Computed values

Task: estimate the r2SCAN+D3 result for rock-salt EuTe in Fm-3m, No. 225 (remark: the same as its TO mode, since it is a metal in this method).
Answer: LO phonon at Γ 115 cm⁻¹
In the lab, EuTe (phase not stated) shows a zone-centre LO phonon of 145 cm⁻¹ (1.8 K, resonant Raman scattering).